DFT results

the reaction Ir(CH2CHCH2)(CH2CHCH)* → Ir(CH2CHCH2)* + CH2CHCH* on Ir(211) by rev-vdW-DF2 → r(Ir···C) of the scissile bond in the transition structure 2.45 angstrom, abs(ν$_{imag}$) at the TS, rigid slab 109 cm-1, net Bader charge of the adsorbate at the transition state -0.30 e, change in forward activation energy on including zero-point energy -0.04 eV